Simulation summary

hafnium oxide (HfO$_2$) in No. 14, cleavage on the (101) plane, isostructural with baddeleyite, a < b < c, beta = 100 deg, cleavage plane between adjacent O layers 1.10 Å apart in the bulk; r2SCAN; rigid separation energy (at a rigid opening of 0.15 Å): 0.189 J/m²; rigid separation energy (at a rigid opening of 0.3 Å): 0.628 J/m²; rigid separation energy (at a rigid opening of 0.45 Å): 1.176 J/m²; rigid separation energy (at a rigid opening of 0.51 Å): 1.406 J/m²; rigid separation energy (at a rigid opening of 0.6 Å): 1.749 J/m²; rigid separation energy (at a rigid opening of 0.8 Å): 2.473 J/m²
amorphous SiO$_2$ with 4.1 F/nm², ligand transfer F* + BBr3 → Br* + BFBr2, which hands Br to a top Si atom (originally bonded to 3 O and 1 F), periodic surface cell, 1.45 nm² in area; rev-vdW-DF2//r2SCAN+rVV10 (remark: not checked against measurements; one patch of a glass that a learned potential made; the surface is metastable, as it has a lower form); adsorption energy before reaction (negative if bound): -0.42 eV; reaction energy (from the separated reactants to the separated products): -0.04 eV; reaction energy (from the separated reactants to the adsorbed products, before desorption): -0.27 eV; desorption energy of the gaseous product: 0.23 eV
Mo(acac)3 adsorbate on the (110) face of Mo bearing an adlayer of 24.0 boron atoms per square nanometer, 1.75 nm² cell, acac: acetylacetonate; rev-vdW-DF2 (remark: this method missed its lab check on clean surfaces; the search may have missed a lower arrangement of the layer; it binds differently on the clean surface); change in adsorption energy from the clean surface (positive if weaker): 4.59 eV
the reaction H2O* → OH* + H* on Ir(211) precovered with 1.8 CH2CHCH2 per nm², 1.09 nm² cell; harmonic transition-state theory on rev-vdW-DF2 (remark: this method missed its lab check on clean surfaces' barriers; any barrier to entering the layer is left out); log10 of the reaction probability per collision from the gas (300 °C, if the layer doesn't block it): -1.2
CH$_3$CH$_2$I(ads) → CH$_2$CH$_2$I(ads) + H(ads) on MeCp-covered Ru(0001) (1.9 MeCp/nm²), slab area 1.59 × 10⁻¹⁴ cm² per cell; rev-vdW-DF2 (remark: this method missed its lab check on clean surfaces' barriers; the saddle is mainly another motion than the bond's breaking; the clean surface's cell may differ in width; the clean surface's value is doubtful; further bonds break past the saddle; the top lies below the separated reactants or products); energy of the transition state less that on the clean surface, both relative to the gas: 0.18 eV
initially bare tetragonal SrTiO3(001), TiO2-ended, after replacing 5.0 O per nm² by S, periodic surface cell, 1.21 nm² in area; r2SCAN+rVV10 (remark: a rebuilt layer, which a real surface needn't reach; from a provisional projection); mean ICOHP of the intact back bonds to O before the modification (surface Sr bonded to 1 S of the added atoms): -0.57 eV; mean ICOHP of the intact back bonds to O after the modification (surface Sr bonded to 1 S of the added atoms): -0.59 eV
gas-phase ligand exchange Ti(N(CH3)2)2Cl2 + AlH3 → TiH(N(CH3)2)2Cl + AlH2Cl; r2SCAN-D4//ωB97X-D3(BJ) (remark: not checked against measurements); reaction enthalpy at 298 K: 34.7 kJ/mol
α-alumina in No. 167, Mo interstitial defect, charge +1, spin 1/2, about Ci symmetry, nucleus: Al with 6 O at 1.84 to 1.97 Å, 3.69 Å from the atom with the most spin, mean of 2 alike; PBEsol on HSE06 geometries (remark: the isotropic part lacks core polarization); isotropic ²⁷Al hyperfine coupling a: 11.1 MHz; axial ²⁷Al hyperfine coupling b (A∥ = a + 2b): 0.88 MHz
4H-silicon carbide, F interstitial defect adjacent to Al incorporated on the Si sublattice, Si_h site, net magnetic moment 0 μB at q = 0 and 1 μB at q = -1, not the lowest-energy form but a metastable one at q = 0; DD-r2SCAN (remark: one charge is never the lowest (negative U)); mass-weighted displacement ΔQ between the charge states (0/-1): 7.15 amu^½ Å; largest displacement of an atom between the charge states (0/-1): 1.49 Å
α-gallium nitride, H interstitial defect adjacent to Mn incorporated on the Ga sublattice, μ$_{tot}$(q = +2) = 3 μB, μ$_{tot}$(q = +1) = 4 μB; DD-r2SCAN (remark: the pair isn't bound at some charges; the carrier changes its orbital on the way; such barriers missed their lab check, and real ones can be far lower); classical capture barrier from the configuration-coordinate curves (hole capture at charge +1): 0.03 eV; Marcus capture barrier (hole capture at charge +1): 0.03 eV
gas-phase ligand exchange between Pt(acac)2 and SiH$_2$I$_2$ yielding Pt(acac)I and SiH$_2$IOC(CH$_3$)(CHC(CH$_3$)(O)), acac: acetylacetonate; r2SCAN-D4//ωB97X-D3(BJ) (remark: not checked against measurements; a lower saddle may exist); activation enthalpy at 298 K (from separated reactants, singlet path): 114.6 kJ/mol
germanium volume diffusion in crystalline fcc rhodium; PBEsol (remark: the same calculation in r2SCAN missed its lab check); migration barrier of the pair of substitutional Ge and a vacancy on Rh sites: 1.63 eV
aqueous conversion of [Cd(CH2N5)(OH)(H2O)4] (distorted octahedral, singlet, ligand bound by 1 ring N) to [Cd(CH2N5)(OH)(H2O)2] (tetrahedral, singlet, ligand bound by 1 ring N), balanced by liquid water; ligand, in any protonation state: 5-aminotetrazolate; ωB97M-V/SMD//B3LYP-D4 with no outer waters (remark: not checked against measurements); standard Gibbs energy change at 25 °C: 1.8 kJ/mol
the gas-phase abstraction Mo((CH3)3CN)2Cl2 + CH3 → Mo(CH3C(CH2)(CH3)N)((CH3)3CN)Cl2 + CH4; r2SCAN-D4//ωB97X-D3(BJ) (remark: the same calculation in ωB97M-V missed its lab check on transition metals' reaction enthalpies; a species has a lower, rearranged form); reaction enthalpy at 298 K: -12.5 kJ/mol
F-covered AlN(0001) (3 F per 4 topmost Al), F atom (bonded to H, and to Al of the surface) of intact adsorbed HF, adsorbed at an areal density of 1.00/nm²; r2SCAN on r2SCAN+rVV10 geometries (remark: the slab has an unscreened polarization field; partly dissociated, with a bond stretched by over 18%; a bond of the surface opens); Bader charge of F (ground state): -0.81 e; Bader charge of F (with the core hole, counting its charge): -0.01 e; adsorbate's gain of Bader electrons with the core hole (which overstates the charge transfer): 0.19
reaction MoH2Cp2(g) + 2 SiH4(g) → MoSi2(s) + 10/3 CH3CCH(g) + 10/3 H2(g); optB88-vdW//rev-vdW-DF2 (remark: this method missed its lab check, putting depositions too far uphill); electronic reaction energy: 2.74 eV; reaction free energy with each gas at 1 bar (200 °C): -0.06 eV; reaction free energy with each gas at 1 bar (300 °C): -0.63 eV; reaction free energy with each gas at 1 bar (400 °C): -1.21 eV
NH$_2$/NH-terminated β-Si$_3$N$_4$(0001) (6.0 NH$_2$ nm⁻², 6.0 NH nm⁻²), band of the twist of NH2 bonded to Hf and Si (mixed with the wag of NH2 bonded to Hf and Si; the higher in wavenumber of 2 such; one mode per cell) at the reacting site before the step N-HfCl2(NH2)* + NH3 → N-HfCl(NH2)2* + HCl (earlier: HfCl4 binds at N-H and loses Cl as HCl, then NH3 replaces the grafted group's Cl with NH2, releasing HCl), computational cell 1.5 nm² in area; r2SCAN+rVV10; share of the named motion in the band: 68 %
surface reaction AlI$_3$* → AlI$_2$* + I* over NiAl(110) (Al/Ni termination) at an iPr-dad coverage of 1.2 per nm², 1.64 nm² cell, iPr-dad: 1,4-diisopropyl-1,4-diazabutadiene; harmonic transition-state theory on rev-vdW-DF2 (remark: this method missed its lab check on clean surfaces' barriers; an adsorbed state may be short-lived; an earlier saddle may be higher; may be too fast, as any rise to the separated fragments isn't counted); log10 of the forward rate constant in s⁻¹ (200 °C): 10.7; log10 of the forward rate constant in s⁻¹ (300 °C): 11.0; log10 of the forward rate constant in s⁻¹ (400 °C): 11.1
HfSiO4 in I41/amd, Ti on Hf's site next to interstitial H, charge 0, spin 1/2, about C1 symmetry, nucleus: Ti with 8 O at 2.03 to 2.33 Å, part of the defect and with the most spin; HSE06; net spin on the atom (in its Voronoi cell): 0.917 electrons; net s spin on the atom (in its PAW sphere): 0.005 electrons; net p spin on the atom (in its PAW sphere): 0.005 electrons; net d spin on the atom (in its PAW sphere): 0.894 electrons
a-In-Ga-O (cation ratio In:Ga = 1:1), O atom (neighbours In at 2.06 Å (which has 5 O), In at 2.10 Å (5 O), In at 2.17 Å (5 O); 2.94 Å from the defect) at interstitial H (charge -1; as H on metal; nearest metals In at 1.8 Å, In at 2.0 Å, Ga at 3.1 Å, Ga at 3.5 Å and Ga at 3.7 Å); LAK ΔSCF on r2SCAN geometries (remark: not checked against measurements; a learned potential made the glass; usually not the lowest form at this charge; without the cell's charged background, about 0.2 eV higher per unit of positive charge); core-level O 1s binding-energy shift (relative to its element's mean in the defect-free film): -0.27 eV